formula, space group, case, theory, calculated band gap [eV]
CrAl5, P6322, -1.5% biaxial strain in the (0001) plane, SCAN, 0.0
Sr2HfSnO6, I4/m, -, LDA+U, 4.2